Nd3AlS6 in Cmc21, orthorhombic by HSE06+D3 → mass per unit volume 4.56 g/cm3, energy relative to competing phases 36 meV/atom
MgAgIn2 in P4/mmm, tetragonal by r²SCAN → formation energy per atom -0.1 eV atom⁻¹
Hf3ZrO8 in P2, monoclinic by r²SCAN → bulk modulus 182 GPa
Zr2Cd in I4/mmm by r²SCAN → modulus of elasticity in shear 33 GPa, Young's modulus 88 GPa